Calculated properties

According to r²SCAN, substitutional Si complexed with substitutional N (Si_Ge–N_Ge) in Ge (using measured cell parameters, net charge +1) has a Bader charge of Ge (mean over 3 atoms 2.7 Å from the defect's centre) of 0.34 e, a Bader charge of Ge (mean over 3 atoms 3.0 Å from the defect's centre) of -0.06 e, a Bader charge of Ge (mean over 6 atoms 4.1 Å from the defect's centre) of -0.01 e and a Bader charge of Ge (mean over 3 atoms 4.8 Å from the defect's centre) of 0.00 e.